Calculated properties

Formula & Space group & Case & Method & Remark & Result \\
\hline
O vacancy with added NH near the interface of amorphous SiO$_{2}$ on amorphous InGaZnO$_{4}$ & - & 6.4 Å into the amorphous InGaZnO4 from interface 1 & hybrid DFT (HSE06) & one site in one model; the passivant doesn't stay bonded at the defect & total spin magnetization in charge state +5 1 Bohr magnetons; maximum on-site spin moment from Hirshfeld partitioning, on N, charge state +5 0.53 Bohr magnetons \\
GaN with dual cation substitution by Zn (8.33%) and Zr (8.33%) in the layered-hexagonal (h-BN-type) phase, layers held planar & - & clamped to the wurtzite phase's (0001) plane at 0% biaxial strain, one quasi-random Ga40Zn4Zr4N48 cell & DFT (r2SCAN) & not checked against measurements & energy above the wurtzite film 441.3 meV per formula unit \\
NiSi$_{2}$ & #225 & Cl randomly substituted for Si, 5.8 per 100 lattice sites, or 9% of the Si sites & DFT-PBEsol & many defects may have changed form on relaxing & typical d$_{NN}$(Cl–Cl) 3.06 Å; typical distance d(Cl–Ni) to the closest Ni atom 2.25 Å; typical distance d(Cl–Si) to the closest Si atom 2.29 Å; typical d$_{NN}$(Ni–Ni) 3.67 Å; typical distance d(Ni–Si) to the closest Si atom 2.28 Å; typical d$_{NN}$(Si–Si) 2.61 Å \\
clean (110) facet of RuAl & - & ordered monolayer of the thiol C18H38S (R-SH → RS* + ½ H2, R = octadecyl), 3.19 molecules per nm², 2 per cell & BEEF-vdW on rev-vdW-DF2 geometries & not checked against measurements; r2SCAN+rVV10's magnetism here may be an artefact & reaction energy per molecule relative to the uncoated surface and gas-phase molecules (negative = favorable) -2.92 eV; work function of the unfunctionalized surface 4.91 eV \\
tetragonal MgF$_{2}$ & - & Mg-site Nb (Nb$_{\mathrm{Mg}}$) & DFT (r2SCAN) & the spin is unsure & number of singly occupied orbitals in the +3 charge state 0.0; number of singly occupied orbitals in the +2 charge state 1; number of singly occupied orbitals in the +1 charge state 2; number of singly occupied orbitals in the 0 charge state 3; μ_Nb in the PAW sphere at defect charge state q = +2 0.82 Bohr magnetons; μ_Nb in the PAW sphere at defect charge state q = +1 1.61 Bohr magnetons \\
a-In–Ga–Zn–O with cation ratio In:Ga:Zn = 3:1:1 & - & O atom (bonded to 2 In, 1 Ga and 1 Zn; 2.95 Å from the defect) at interstitial H (charge +1; as a hydroxyl; nearest metals Zn at 2.4 Å, In at 2.6 Å, In at 2.7 Å, In at 2.8 Å and In at 3.4 Å) & HSE06 on r2SCAN geometries & such values missed their lab check; a learned potential made the glass & oxygen-17 quadrupolar coupling C_Q 2.79 MHz \\
zinc-blende SiGe & F-43m & P on Si's site next to interstitial F, an ordered alloy, charge 0, Cs symmetry, local vibrational mode: the 2nd highest of 7, mostly of atoms other than the defect's F and P & DFT (r2SCAN) & - & fractional contribution to the mode kinetic energy from a Si neighbour 1.83 Å away from the F of the defect 0.31; fractional contribution to the mode kinetic energy from a Si atom in the neighbourhood of the defect 0.07; fractional contribution to the mode kinetic energy from a Ge neighbour 2.46 Å away from the P of the defect 0.06; fractional contribution of a nearby germanium atom to the kinetic energy of the mode (greater of 2 such contributions) 0.03; modal KE fraction (nearby Ge, lower value of 2) 0.02 \\
H abstraction step Ir(N,N′-dimethylacetamidinate)(CO)$_{2}$* → Ir(CH$_{3}$NC(CH$_{3}$)NCH$_{2}$)(CO)$_{2}$* + H* on iridium(111) at a CN precoverage of 6.2 nm⁻² & - & 1.61 nm² cell, Me-amd: N,N'-dimethylacetamidinate & harmonic transition-state theory on r2SCAN+rVV10//rev-vdW-DF2 & the same calculation in rev-vdW-DF2 missed its lab check on clean surfaces' barriers; the layer rearranges into a higher form than its reference, and a lower one may exist; the search may have missed a lower arrangement of the layer & base-10 logarithm of the forward reaction rate constant in s⁻¹ at 200 °C 3.8; base-10 logarithm of the forward reaction rate constant in s⁻¹ at 300 °C 5.1; base-10 logarithm of the forward reaction rate constant in s⁻¹ at 400 °C 6.0; log10 of the reactive sticking probability at 300 °C, assuming no blocking by the layer 0.0 \\
monoclinic HfO2 & P21/c & Al on Hf's site next to Y on Hf's site, charge -1, spin 1/2, about C1 symmetry, nucleus: Al with 6 O at 1.85 to 2.16 Å, part of the defect, 1.88 Å from the atom with the most spin & hybrid DFT (HSE06) & this charge is never the stable one; the isotropic part lacks core polarization & smallest-magnitude principal component of A(²⁷Al) -11.5 MHz; intermediate-magnitude principal value of the ²⁷Al hyperfine tensor -13.6 MHz; largest-magnitude principal value of the ²⁷Al hyperfine tensor -14.2 MHz \\
reaction MoCp2Cl2* + B* → MoCp2Cl* + BCl* on Mo(110) & - & - & harmonic transition-state theory on r2SCAN+rVV10//rev-vdW-DF2 & the same calculation in rev-vdW-DF2 missed its lab check on barriers; the barrier may be far too high, as the path may not begin at the reactant's lowest pose & log10 of the forward rate constant in s⁻¹ at 200 °C, per site at unit coverages -4.7; log10 of the forward rate constant in s⁻¹ at 300 °C, per site at unit coverages -1.6; log10 of the forward rate constant in s⁻¹ at 400 °C, per site at unit coverages 0.6 \\
In$_{2}$O$_{3}$ in the amorphous phase & - & In atom (bonded to 5 O; 2.71 Å from the defect) at interstitial H (charge +1; as a hydroxyl; nearest metals In at 2.6 Å, In at 2.7 Å, In at 2.7 Å, In at 2.9 Å and In at 2.9 Å) & HSE06 on r2SCAN geometries & such values missed their lab check, which had only other elements; a learned potential made the glass & ¹¹⁵In quadrupolar coupling constant C_Q 166 MHz \\
Ta & Im-3m & randomly placed Hf atoms on Ta sites, 3.0 per 100 lattice sites & LDA on PBEsol geometries & - & electronic density of states at the Fermi energy, N(E$_{F}$) 1.3 states/(eV atom) \\
otherwise H-saturated Si(110) surface & - & band of the symmetric stretch of H bonded to B and Ge (one mode per cell) at the reacting site after the step B2H6(g) → BH3* + BH3(g) (at two bonded surface atoms (bare Ge and bare Ge)), 1.3 nm² cell & r2SCAN+rVV10 & not checked against measurements; the product may have lower forms & I$_{IR}$ per cell (E ⊥ surface) 0.1 km/mol \\
reaction Rh(acac)(cod)* → Rh(CH3C(O)CHC(CH2)O)(cod)* + H* on Rh(211) precovered with 5.6 Al per nm² & - & 1.78 nm² cell, acac: acetylacetonate, cod: 1,5-cyclooctadiene & r2SCAN+rVV10//rev-vdW-DF2 & the same calculation in rev-vdW-DF2 missed its lab check on clean surfaces' barriers; the clean surface was searched harder than the layer; the slab's lower magnetic state isn't used & change in transition-state energy from the clean surface, with both energies relative to the gas 0.69 eV \\
a-In–Ga–Zn–O with cation ratio In:Ga:Zn = 5:1:3 & - & O atom (bonded to 3 In and 1 Zn; 2.53 Å from the defect) at an O vacancy holding two H (charge +2; as one H on metal and a hydroxyl; the missing O was bonded to 2 In and 2 Zn; nearest metals In at 1.9 Å, Zn at 2.1 Å, Zn at 2.2 Å, In at 2.6 Å and Zn at 3.7 Å) & LAK on r2SCAN geometries & such values missed their lab check; a learned potential made the glass & oxygen-17 quadrupolar coupling C_Q -1.94 MHz \\
4H-SiC & - & complex of a C antisite on the Si site and Si-site Mg (C$_{\mathrm{Si}}$–Mg$_{\mathrm{Si}}$), on the hexagonal site of Si and the quasi-cubic site of Si, net spin 3 μB at charge +1 and 2 μB at charge 0 & DFT (r2SCAN) & the spin is unsure; this method missed its lab check & (+/0) defect level above the top of the valence band 0.04 eV; (+/0) defect level below the bottom of the conduction band 2.57 eV \\
Pd-for-Al substitution at the (112)[1$\bar{1}$0] symmetric tilt grain boundary in the θ phase CuAl$_{2}$ & - & one solute atom per 0.83 nm² & DFT-PBEsol & not checked against measurements; the fracture surfaces are metastable & Rice-Wang change in work of separation per solute atom, solute left in its as-cleaved position (negative if embrittling) 0.19 eV \\
antipolar orthorhombic (Pbca) HfO2 with Gd on 6.25% of the cation sites and compensating vacancies on 1.56% of the O sites & - & clamped to the polar phase's (111) plane at -2% biaxial strain, in its own lowest orientation, one quasi-random Hf30Gd2O63 cell & HSE06 on r2SCAN+rVV10 geometries & not checked against measurements & energy relative to the polar orthorhombic Pca2_1 film -10.8 meV per formula unit \\
amorphous oxide of Ga and Zn in the atomic ratio 5:1 & - & O atom (bonded to 3 Ga; 3.68 Å from the defect) at interstitial H (charge +1; as a hydroxyl; nearest metals Ga at 2.4 Å, Zn at 2.5 Å, Ga at 3.0 Å, Ga at 3.1 Å and Ga at 3.2 Å) & LAK on r2SCAN geometries & such values missed their lab check; a learned potential made the glass & oxygen-17 quadrupolar coupling C_Q 3.52 MHz \\
a-In–Ga–Zn–O with cation ratio In:Ga:Zn = 2:3:1 & - & Ga atom (bonded to 4 O; 3.49 Å from the defect) at interstitial H (charge -1; as a hydroxyl; nearest metals Ga at 2.3 Å, Zn at 2.5 Å, In at 2.6 Å, Ga at 3.1 Å and In at 3.1 Å) & HSE06 on r2SCAN geometries & such values missed their lab check; a learned potential made the glass; metals trap two of the electrons, and in HSE06 such forms are almost never as stable as charge +1; includes a lasting rearrangement of the glass & ⁷¹Ga QCC (C_Q) 25.6 MHz \\
SiO$_{2}$/4H-SiC structure with polar interfaces & - & C atom (bonded to 3 Si at 1.88 to 1.90 Å and 1 P at 1.89 Å; bonded to the added P; 1.4 Å into the 4H-SiC from the interface at the Si face (0001) of 4H-SiC) at a Si dangling bond (backed by three C) with P in place of the Si (charge 0; 0.6 Å into the 4H-SiC from the interface at the Si face (0001) of 4H-SiC) in a stack & HSE06 ΔSCF & atoms' shifts narrowly missed their lab check; one small model of the interface & C 1s XPS chemical shift from the mean binding energy in the defect-free 4H-SiC interior 0.32 eV \\
Sn(NMe2)4 adsorbed on bare rutile TiO2(110) & - & coverage 0.87 per nm², reacted: split into SnC6H18N3 (on O and Ti) and C2H6N (on Ti), 1 Sn-N bond opened & r2SCAN+rVV10 & not checked against measurements; depends on the slab's thickness; other products may be lower & ΔE$_{ads}$, reactive, from the gas phase (exothermic < 0) -3.23 eV \\
bare cubic TaN(100), distorted & - & Si atom (bonded to 3 Cl, and to Ta of the surface) of intact adsorbed Si2Cl6, coverage 0.65 per nm² & r2SCAN+rVV10 & the thin slab distorts; the surface is metastable, as it has a lower form; partly dissociated, with a bond stretched by over 18% & minimum Si–Cl bond length 2.07 Å; longest Si–Cl bond length 2.28 Å; Si–Ta(surf) bond length 2.82 Å; Δz above the uppermost heavy atom of the adsorbate-free surface 2.1 Å \\
BN in the cubic F-43m structure with 6.25% of the N atoms replaced by O (5.3×10²¹ cm⁻³) & - & periodic array of neutral dopants, at the undoped r2SCAN lattice, no spin-orbit coupling & TASK on r2SCAN geometries & the same calculation in HSE06 missed its lab check & calculated carrier-induced bandgap shift at matched electron density (undoped host, uniform neutralising background) -0.117 eV; optical effective mass of the undoped host with the same number of electrons added in a jellium background 0.450 m0; bare plasma energy of the jellium-doped host at the same electron density 4.03 eV \\
the reaction SiI3CH3* → CH3* + SiI3* on Si/Ti-terminated C54-TiSi2(131) (axes a < b < c) & - & - & rev-vdW-DF2 & this method missed its lab check; an adsorbate has partly split; it probably has a faster way to split; only an estimate, as no saddle converged & transition-state energy relative to the adsorbed reactant 0.63 eV \\
Ni3Si & Pm-3m & Os on Si's site & DFT (r2SCAN) & not checked against measurements & heat of solution of osmium (references: bulk Os and bulk Si) 3.14 eV \\
SiO$_{2}$ on strained Si$_{0.75}$Ge$_{0.25}$(001) lattice-matched in plane to Si & - & Ge atom (bonded to 3 Si at 2.39 to 2.47 Å; 2.1 Å from the defect's centre; 7.4 Å into the Si0.75Ge0.25 from the interface) at a Ge vacancy (charge -1; spin moment 1 μB; 6.3 Å into the Si0.75Ge0.25 from the interface) in a stack & hybrid DFT (HSE06) & one small model of the interface; the alloy is an ordered stand-in & ground-state IAO charge of Ge -0.22 e \\
conversion of adsorbed NH$_{3}$ and adsorbed oxygen into adsorbed NH$_{2}$ and adsorbed OH on Hf/N-terminated HfN(100) & - & - & harmonic transition-state theory on r2SCAN+rVV10//rev-vdW-DF2 & the same calculation in rev-vdW-DF2 missed its lab check on barriers & log10 of the reverse rate coefficient in s⁻¹ per surface site at 300 °C, for unit coverages of the reacting species 6.8 \\
TiCl$_{4}$/Al-terminated Al$_{3}$Ti(110) with an Cl precoverage of 10.0 nm⁻² & - & 1.4 nm² cell & rev-vdW-DF2 & this method missed its lab check on clean surfaces; the surface itself rearranges; an adsorbed state may be short-lived; the layer has a lower arrangement that the search missed; may include a further rebuilding of the surface; it binds differently on the clean surface & change in adsorption energy relative to the clean surface (positive = weaker binding) 1.95 eV \\
ZnSnO$_{3}$ glass & - & reaction Zn-O + H2 → Zn-H + H-O of one molecule with one Zn-O bond, at one 2.07 Å bond picked for a low transition state, with the attacked Zn bonded to 4 O, and the leaving O to 3 Zn and 1 Sn at angles of 97°, 111° and 125° to the bond & r2SCAN+rVV10 & a learned potential made the glass; reducing the cations instead may be far more favourable; includes a lasting rearrangement of the glass & ZPE correction to the TS energy (relative to the gas-phase molecule and the empty glass) 0.11 eV; zero-point vibrational energy correction to the reaction energy (isolated molecule and bare glass as reactants) 0.22 eV \\
α-cristobalite SiO2(101) with 4.9 single silanols per nm² & - & surface O atom (bonded to Si, and to Al of the adsorbate; 0.4 Å below the adsorbate-free surface's top heavy atom) beside the adsorbed product of the step O-AlEt2* → O-AlHEt* + CH2=CH2 (earlier: AlEt3 monomer binds at O-H and loses Et as C2H6), coverage 0.61 per nm² & PBEsol ΔSCF on r2SCAN+rVV10 geometries & its lab check passed, but had no case like this; the product may have lower forms & O 1s BE (vs. E$_{vac}$ of the adsorbate-free surface, one-point calibration to experiment) 536.67 eV; E$_{B}$(O 1s) − E$_{B}$(substrate O 1s) -1.27 eV \\
single Mo atom adsorbed on the pristine β-Si$_{3}$N$_{4}$(0001) surface & - & - & rev-vdW-DF2 & the same calculation in r2SCAN+rVV10 missed its lab check on metal adatoms; the surface is metastable, as it has a lower form & adsorption energy referenced to the isolated gas-phase atom (negative if bound) -5.908 eV \\